DFT results

vacuum-separated ZrO$_2$ (100) slab containing 6 cation planes and constructed from the non-centrosymmetric orthorhombic structure (space group Pca2_1), polar axis c, 1×2 cell, bare, doped with 1 Ge for Zr per 51 Å² cell, dopants in the second cation layer
functional: LDA on r2SCAN+rVV10 geometries
remark: not checked against measurements; includes the doped film's leaving its phase
solution energy (rutile GeO$_2$ consumed, monoclinic ZrO$_2$ formed): -0.228 eV per Ge
change in vacuum-level discontinuity on dopant incorporation (surface near the dopants minus remote surface): -0.04 eV